First-principles data

Compound  Symmetry  System  Method  Remark  Result  experimental value
Ga₂Li₃  R3̄m  -  WC  -  density of states N(E) averaged over approximately EF ± 0.2 eV 0.186 states/eV per atom  -
IrLaSi₃(100) surface  I4mm  6.4 Å thick film  DFT-PBE  -  density of states N(E) averaged over approximately EF ± 0.2 eV 0.367 states/eV per atom  -
CuIr(112̄0) surface  P6̄m2  6.6 Å thick film  DFT-PBEsol  -  density of states N(E) averaged over approximately EF ± 0.2 eV 1.259 states/eV per atom  -
PtSeTe  P3m1  (11-20) surface, 5.9 Å film  DFT-PBEsol  -  density of states N(E) averaged over approximately EF ± 0.2 eV 0.334 states/eV per atom  -
Cu3Au-type Pt₃V  -  -  DFT-PBE  -  density of states N(E) averaged over approximately EF ± 0.2 eV 1.123 states/eV per atom; electron spin polarization in an energy window around EF 74.31 %; largest local magnetic moment (spin contribution) 1.442 μ_B  Pt3V (phase not stated): ordered moment 1 μB (for V, 1.7 K, atomically ordered)
Ca3Sr  Pm-3m  -  r2SCAN+D4  -  density of states N(E) averaged over approximately EF ± 0.2 eV 1.226 states/eV per atom  -
CoCuO4  Cmmm  -  revPBE  -  density of states N(E) averaged over approximately EF ± 0.2 eV 0.709 states/eV per atom; electron spin polarization in an energy window around EF -22.49 %; largest local magnetic moment (spin contribution) 0.969 μ_B  -
MnP-type GeNi(100) surface  -  10.8 Å thick film  DFT-PBE  -  density of states N(E) averaged over approximately EF ± 0.2 eV 0.463 states/eV per atom  -
SnTe₄Zr  P2/m  nanosheet, 2-layer-thick film  DFT (LDA)  -  density of states N(E) averaged over approximately EF ± 0.2 eV 0.392 states/eV per atom  -
HfSeTe  P3m1  -  DFT (LDA)  -  density of states N(E) averaged over approximately EF ± 0.2 eV 0.234 states/eV per atom; mean magnitude of the group velocity on the Fermi surface 4.291 10⁵ m/s  -
CN₂Ta₃(010) surface  Amm2  4.6 Å thick film  DFT-PBE  -  density of states N(E) averaged over approximately EF ± 0.2 eV 1.059 states/eV per atom  -
In(101̄1) surface  R3̄m  14.4 Å thick film  DFT-PBE  doubtful  density of states N(E) averaged over approximately EF ± 0.2 eV 0.568 states/eV per atom  -
Fe₂Ni(0001) surface  P3̄m1  12.3 Å thick film  DFT-PBE  -  density of states N(E) averaged over approximately EF ± 0.2 eV 1.206 states/eV per atom; electron spin polarization in an energy window around EF -72.81 %; largest local magnetic moment (spin contribution) 3.009 μ_B  -
S₂Ti  P3̄m1  nanosheet, 2-layer-thick film  PBE+D3(BJ)  doubtful  density of states N(E) averaged over approximately EF ± 0.2 eV 0.137 states/eV per atom  -
CNbTa(112̄0) surface  P3m1  4.7 Å thick film  DFT-PBEsol  -  density of states N(E) averaged over approximately EF ± 0.2 eV 0.805 states/eV per atom  -
GePt₂Si(010) surface  P2₁/m  3.7 Å thick film  RPBE  -  density of states N(E) averaged over approximately EF ± 0.2 eV 0.623 states/eV per atom  -